Computed values

r²SCAN gives V3PtN (space group Pm-3m, no. 221) a lowest ω_opt(Γ) (< 0 if imaginary) of 151.1 1/cm, a total EPC strength λ of 0.755 and an average distance an electron travels between collisions at 300 K of 2.037 nm.
GGA-PBEsol gives Ag3CuIn2 (space group Pm) (+0.75% shear strain between [001] and [010]) a lowest ω_opt(Γ) (< 0 if imaginary) of 60.28 1/cm.
HSE gives YScPd2 (space group Fm-3m, no. 225) a lowest ω_opt(Γ) (< 0 if imaginary) of 64.64 1/cm.
rVV10 gives ZrHf2S3Se3 (space group P3m1) (on the lattice of ZrPt2S3Se3) a lowest ω_opt(Γ) (< 0 if imaginary) of 35.90 1/cm.
DFT-LDA gives BaCu2Al (space group R-3m, no. 166) (+2.25% uniaxial strain along [0001]) a lowest ω_opt(Γ) (< 0 if imaginary) of 58.21 1/cm.
Stillinger-Weber (force field) predicts that Zn6S2Se3Te (space group P3m1) has a lowest ω_opt(Γ) (< 0 if imaginary) of 39.31 1/cm.
r²SCAN gives YAgTe2 (space group P-421m, no. 113) a lowest ω_opt(Γ) (< 0 if imaginary) of 39.60 1/cm, a κ_l,avg (300 K) of 1.021 W/(m·K), a phonon thermal conductivity κ_ph in the plane normal to c at 300 K of 1.018 W/(m·K), a c-axis component of the lattice thermal conductivity tensor at 300 K of 1.029 W/(m·K) and a lattice thermal conductivity (κ_xx + κ_yy + κ_zz)/3 at 300 K with one isotope per element of 1.023 W/(m·K).
GGA-PBEsol predicts that Ge5Se4Te (space group I4/mmm, no. 139) has a lowest ω_opt(Γ) (< 0 if imaginary) of -86.71 1/cm.
HISS predicts that WIr2Ni (space group I4/mmm, no. 139) has a lowest ω_opt(Γ) (< 0 if imaginary) of 121.2 1/cm.
PET-OMat-S (machine-learned potential) gives HfV3Si2C2 (space group P3m1) a lowest ω_opt(Γ) (< 0 if imaginary) of 100.1 1/cm.
GGA-PBEsol gives MgScIrNi (space group F-43m, no. 216) a lowest ω_opt(Γ) (< 0 if imaginary) of 140.9 1/cm, a total EPC strength λ of 0.086 and an average distance an electron travels between collisions at 300 K of 26.03 nm.
HSE predicts that LaPd2 (space group Fd-3m, no. 227) has a lowest ω_opt(Γ) (< 0 if imaginary) of 32.69 1/cm.
PET-OMAD-S (machine-learned potential) predicts that HfIr3 (space group Pm-3m, no. 221) (at 2 GPa) has a lowest ω_opt(Γ) (< 0 if imaginary) of 133.3 1/cm.
optB88-vdW gives HfS3 (space group P21/m) a lowest ω_opt(Γ) (< 0 if imaginary) of 65.42 1/cm.
MACE-MPA-0 (machine-learned potential) gives LaRhP (space group I41md, no. 109) a lowest ω_opt(Γ) (< 0 if imaginary) of 64.50 1/cm.
GGA-PBEsol predicts that Mg4ZnSe5 (space group R-3m, no. 166) has a lowest ω_opt(Γ) (< 0 if imaginary) of 46.69 1/cm, an ε_∞ (isotropic average) of 7.625 and a direction-averaged n(0) of 2.761.
HSE gives VNi (space group P4/mmm, no. 123) a lowest ω_opt(Γ) (< 0 if imaginary) of 193.7 1/cm.
r²SCAN gives La3P2O (space group Immm) a lowest ω_opt(Γ) (< 0 if imaginary) of -89.85 1/cm.
MACE-MPA-0 (machine-learned potential) gives Ti4SnC2Se (space group P-6m2) a lowest ω_opt(Γ) (< 0 if imaginary) of 78.84 1/cm.
r²SCAN gives Ge5C (space group P21) (+1.5% uniaxial strain along [010]) a lowest ω_opt(Γ) (< 0 if imaginary) of 63.03 1/cm.
rVV10 gives Cu2SnGeO6 (space group Pmm2, no. 25) (remark: not the ground state) a lowest ω_opt(Γ) (< 0 if imaginary) of 19.72 1/cm.
GGA-PBEsol gives Li3ClI2 (space group Imm2, no. 44) a lowest ω_opt(Γ) (< 0 if imaginary) of 41.70 1/cm, an ε_∞ (isotropic average) of 3.138 and a direction-averaged n(0) of 1.771.
r²SCAN predicts that HgAl2Se2Te2 (space group C2, no. 5) has a lowest ω_opt(Γ) (< 0 if imaginary) of 35.85 1/cm.
GGA-PBEsol predicts that Sr4ZrPb3O12 (space group P-1, no. 2) has a lowest ω_opt(Γ) (< 0 if imaginary) of 68.09 1/cm, an ε_∞ (isotropic average) of 5.707 and a direction-averaged n(0) of 2.389.
r²SCAN predicts that LaHS2 (space group P21/m) has a lowest ω_opt(Γ) (< 0 if imaginary) of 71.04 1/cm.
MACE-MPA-0 (machine-learned potential) gives GaAlBP3 (space group P3m1, no. 156) a lowest ω_opt(Γ) (< 0 if imaginary) of 82.95 1/cm.
GGA-PBEsol predicts that TaZrCrRu (space group P4mm) (on the lattice of TaNbCrRu) has a lowest ω_opt(Γ) (< 0 if imaginary) of 114.0 1/cm.
r²SCAN gives Sn3Ge2C (space group I-4m2) (+2% uniaxial strain along [001]) a lowest ω_opt(Γ) (< 0 if imaginary) of 52.54 1/cm.
r²SCAN gives Mg2Si (space group Fm-3m) (+1.5% biaxial strain in the (110) plane) a lowest ω_opt(Γ) (< 0 if imaginary) of 250.3 1/cm.
GGA-PBEsol predicts that Ti2TaAlC2 (space group P63mc, no. 186) has a lowest ω_opt(Γ) (< 0 if imaginary) of 61.51 1/cm, an e-ph resistivity at 300 K (I ∥ ab) of 25.91 μΩ-cm, a 300 K lattice-scattering resistivity along c of 40.22 μΩ-cm, a total EPC strength λ of 0.247 and an average distance an electron travels between collisions at 300 K of 8.164 nm.
Stillinger-Weber (force field) gives Zn2Cd4SeTe5 (space group P3m1) (-3% biaxial strain in the (0001) plane) a lowest ω_opt(Γ) (< 0 if imaginary) of 26.73 1/cm.
r²SCAN gives KInC2O6 (space group R-3, no. 148) (+0.8% biaxial strain in the (0001) plane) a lowest ω_opt(Γ) (< 0 if imaginary) of 108.8 1/cm, an ε_∞ (isotropic average) of 2.616, a direction-averaged n(0) of 1.617 and a birefringence (n_e − n_o) of -0.226.